Computed values

With DFT-r2SCAN, we obtain for the random-alloy phase of Ga₀.₁₀₉Al₀.₈₉₁As (F4̄3m, No. 216) a mean Ga–As NN distance of 2.46 Å and a mean Al–As NN distance of 2.46 Å.

Calculations on the random-alloy phase of Ga₀.₈₈₉Al₀.₁₁₁Sb (F4̄3m, No. 216) with r2SCAN+rVV10 yield a mean Ga–Sb NN distance of 2.64 Å and a mean Al–Sb NN distance of 2.66 Å.

With DFT-r2SCAN, we obtain for the random-alloy phase of Y₃Ru₀.₂₅Rh₀.₇₅ (Pnma, No. 62) a mean Y–Ru NN distance of 2.85 Å and a mean Y–Rh NN distance of 2.85 Å.

Calculations on the random-alloy phase of GaN₀.₉₆₉P₀.₀₃₁ (F4̄3m, No. 216) with DFT-r2SCAN yield a mean Ga–N NN distance of 1.95 Å and a mean Ga–P NN distance of 2.21 Å.